Simulation summary

tetragonal LaMn2Al2C (P4/mmm, No. 123) was studied in PBEsol+SOC, where its magnitude of the largest atomic orbital magnetic moment equals 0.013 μB.

Within r²SCAN+SOC, trigonal vanadium ditelluride (VTe2) (P-3m1, No. 164) ([1-100], [0001] shear strain component = +3.6%) is found to have a magnitude of the largest atomic orbital magnetic moment of 0.022 μB.